Computed values

Within DFT (PBEsol), BaNiCu in P-6m2 is found to have an average volume per atom of 22.0 Å³ per atom.

Within HISS, FeCo<sub>5</sub> in P-62m (remark: doubtful: the cell isn't fully relaxed) is found to have an average volume per atom of 12.1 Å³ per atom.